Calculated properties

According to HSE, As on Ge's site next to a vacancy of Ge in diamond-cubic Ge (space group Fd-3m) (net spin 1 μB at charge -2 and 0 μB at charge -3) (remark: less sure for a partly filled level) has a (−2/−3) charge transition level above the VBM of 0.59 eV and a (−2/−3) charge transition level below the CBM of 0.20 eV.
At the dielectric-dependent range-separated hybrid r2SCAN level, a single Ti adatom on a free-standing 2H WS₂ monolayer with 2% in-plane biaxial compression (remark: the same atoms are lower as another defect; such values missed their lab check) shows a (+1/0) charge transition level above the VBM of 1.84 eV, a (+1/0) charge transition level below the CBM of 1.28 eV, a vacuum-aligned ε(+1/0) of -4.51 eV, a (0/−1) charge transition level above the VBM of 2.87 eV, a (0/−1) charge transition level below the CBM of 0.26 eV and a vacuum-aligned ε(0/-1) of -3.49 eV.
According to G0W0@r2SCAN + r2SCAN relaxation energies, a substitutional Pd impurity at the Sc site (Pd_{Sc}) in ordered Sc₀.₁₂₅Al₀.₈₇₅N (space group Cm, No. 8) (an ordered alloy) (remark: less sure for a partly filled d or f shell; a charge may not be stable; an unsure finite-size correction; the carriers may be the host's own; the host's gap may be too narrow; not converged with the cell's size; not checked against measurements) has a (+3/+2) charge transition level above the VBM of 0.13 eV.
According to HSE, S on N's site next to a vacancy of Ga in wurtzite GaN (space group P63mc) (in its lowest form at each charge) (remark: the spin is unsure; its two charges lie on unlike sites or axes; not checked against measurements) has a (+1/0) charge transition level above the VBM of 1.15 eV, a pressure coefficient of ε(+1/0) − E_V of -7 meV/GPa and a rate of change with pressure of E_C − E_T for the (+1/0) level of 45 meV/GPa.
At the HSE level, Pt on Al's site in InAl7N8 (space group Cm) (an ordered alloy, on the 2a site with 4 N neighbours at a mean 1.91 Å) (remark: spin-orbit coupling matters here, and is left out; less sure for a partly filled d or f shell; the host's gap may be too narrow) shows a (+2/+1) charge transition level above the VBM of 0.39 eV, a (+2/+1) charge transition level below the CBM of 4.15 eV, a (+1/0) charge transition level above the VBM of 1.32 eV, a (+1/0) charge transition level below the CBM of 3.22 eV, a (0/−1) charge transition level above the VBM of 2.44 eV and a (0/−1) charge transition level below the CBM of 2.10 eV.
At the DD-RSH-CAM level, a substitutional Ru impurity at the Pb site (Ru_{Pb}) in B1 PbS (remark: spin-orbit coupling matters here, and is left out; less sure for a partly filled d or f shell; this method missed its lab check) shows a (+1/0) charge transition level above the VBM of 0.35 eV and a (+1/0) charge transition level below the CBM of 0.24 eV.
At the G0W0@r2SCAN + r2SCAN relaxation energies level, a substitutional Se impurity at the O site (Se_{O}) in ferroelectric LiTaO₃ (space group R3c, No. 161) (remark: the host's gap is unsure; not converged with the cell's size; not checked against measurements) shows a (+4/+2) charge transition level above the VBM of 2.42 eV and a (+2/0) charge transition level above the VBM of 3.06 eV.
According to G0W0@r2SCAN + r2SCAN+rVV10 relaxation energies, a substitutional Ir impurity at the As site (Ir_{As}) in monoclinic As₂Se₃ (on the 4e site with 3 Se neighbours at a mean 2.43 Å) (remark: a lower state may be missing; spin-orbit coupling matters here, and is left out; less sure for a partly filled d or f shell; not converged with the cell's size; not checked against measurements) has a (0/−2) charge transition level above the VBM of 1.51 eV.
According to HSE, a substitutional Bi impurity at the Mo site (Bi_{Mo}) in rhombohedral MoS₂ (remark: spin-orbit coupling matters here, and is left out; this method missed its lab check) has a (0/−1) charge transition level above the VBM of 0.17 eV and a (0/−1) charge transition level below the CBM of 1.12 eV.
According to HISS, the O–H complex (Oᵢ–Hᵢ) in baddeleyite-type HfO₂ (net spin 1 μB at charge +2 and 0 μB at charge +1, in a metastable form at charge +2) (remark: the pair isn't bound at some charges; one charge is only metastable; the host itself traps this carrier about as well; this method missed its lab check) has a (+2/+1) charge transition level above the VBM of 0.53 eV and a (+2/+1) charge transition level below the CBM of 6.05 eV.
As measured, ZnS (phase not stated) has a defect level above the valence band of 2.46 eV (for Ni, acceptor (-/0), substitutional on cation site) and a defect level above the valence band of 2.48 eV (for Ni, single acceptor (0/-)). According to r²SCAN, a substitutional Ni impurity at the Zn site (Ni_{Zn}) in cubic ZnS (net spin 2 μB at charge 0 and 1 μB at charge -1) (remark: this method missed its lab check) has a (0/−1) charge transition level above the VBM of 1.85 eV and a (0/−1) charge transition level below the CBM of 0.86 eV.
According to DD-r2SCAN, C on O's site next to Y on Hf's site in HfZrO4 (space group Pc) (an ordered alloy, in its lowest form at each charge) (remark: the pair may not be bound; its two charges lie on unlike sites or axes; not checked against measurements) has a (−1/−2) charge transition level above the VBM of 3.70 eV, a pressure coefficient of ε(-1/-2) − E_V of 19 meV/GPa and a rate of change with pressure of E_C − E_T for the (-1/-2) level of -6 meV/GPa.
According to r²SCAN, the Bi–Au complex (Bi_{Si}–Au_{Si}) in diamond cubic Si (space group Fd3̄m, No. 227) (net spin 3 μB at charge +1 and 2 μB at charge 0, in a metastable form at charge 0) (remark: the spin is unsure; this method missed its lab check) has a (+1/0) charge transition level above the VBM of 0.07 eV and a (+1/0) charge transition level below the CBM of 0.70 eV.
At the HSE level, interstitial Fe (Feᵢ) in Si₂CN₄ (space group Aea2, No. 41) (remark: a lower state may be missing; less sure for a partly filled d or f shell; the carriers may be the host's own; a charge may not be stable; the host's gap may be too narrow; this method missed its lab check) shows a (−1/−2) charge transition level above the VBM of 4.62 eV and a (−1/−2) charge transition level below the CBM of 1.16 eV.
According to HSE06 + a hydrogenic model with r2SCAN's band mass, a substitutional Bi impurity at the Pb site (Bi_{Pb}) in clausthalite (PbSe) (remark: spin-orbit coupling matters here, and is left out; this method missed its lab check) has a (+1/0) charge transition level above the VBM of 0.72 eV and a (+1/0) charge transition level below the CBM of 0.00 eV.
At the DD-RSH-CAM level, interstitial Mn in tetragonal PbTiO3 (space group P4mm) (remark: a lower state may be missing; less sure for a partly filled d or f shell; a charge may not be stable; an unsure finite-size correction; this method missed its lab check) shows a (+7/+3) charge transition level above the VBM of 0.00 eV and a (+7/+3) charge transition level below the CBM of 3.86 eV.
According to DD-r2SCAN, a vacancy of O in wurtzite BeO (space group P63mc) (net spin 0 μB at charge 0 and 1 μB at charge -1) (remark: one charge is never the lowest (negative U)) has a (0/−1) charge transition level above the VBM of 9.83 eV and a (0/−1) charge transition level below the CBM of 1.88 eV.
According to HSE, F on O's site next to a vacancy of O in alpha-quartz SiO2 (space group P3221) (net spin 0 μB at charge +1 and 1 μB at charge 0) has a (+1/0) charge transition level above the VBM of 5.02 eV and a (+1/0) charge transition level below the CBM of 2.80 eV.
At the HSE level, interstitial Ru (Ruᵢ) in orthorhombic PbZrO₃ (remark: a lower state may be missing; less sure for a partly filled d or f shell; an unsure finite-size correction; the host's gap is unsure; this method missed its lab check) shows a (+5/+4) charge transition level above the VBM of 0.69 eV and a (+5/+4) charge transition level below the CBM of 3.24 eV.
According to HISS, a vacancy of Si next to interstitial H in zinc-blende SiGe (space group F-43m) (an ordered alloy, net spin 0 μB at charge +1 and 1 μB at charge 0) (remark: this method missed its lab check) has a (+1/0) charge transition level above the VBM of 0.24 eV and a (+1/0) charge transition level below the CBM of 1.12 eV.
According to DD-r2SCAN, the Ca–Ca complex (Ca_{La}–Ca_{La}) in rhombohedral perovskite LaAlO₃ (in its lowest form at each charge) (remark: not checked against measurements) has a (0/−1) charge transition level above the VBM of 0.98 eV.
At the HSE level, interstitial Rh (Rhᵢ) in alpha-Al₂O₃ (space group R3̄c, No. 167) (in its lowest form at each charge) (remark: not checked against measurements) shows a (+2/+1) charge transition level above the VBM of 3.94 eV, a pressure coefficient of ε(+2/+1) − E_V of 1 meV/GPa and a rate of change with pressure of E_C − E_T for the (+2/+1) level of 50 meV/GPa.
According to r2SCAN with HSE06 band edges, a substitutional Cu impurity at the Al site (Cu_{Al}) in ordered Ga₀.₂₅Al₀.₇₅P (space group P4̄3m, No. 215) (an ordered alloy) (remark: less sure for a partly filled d or f shell; this method missed its lab check) has a (+1/0) charge transition level above the VBM of 0.19 eV and a (+1/0) charge transition level below the CBM of 2.11 eV.
At the r²SCAN level, a substitutional Sb impurity at the Hf site (Sb_{Hf}) in zircon-type HfSiO₄ (net spin 0 μB at charge +1 and 1 μB at charge 0) (remark: one charge is never the lowest (negative U); this method missed its lab check) shows a (+1/0) charge transition level above the VBM of 2.49 eV and a (+1/0) charge transition level below the CBM of 3.50 eV.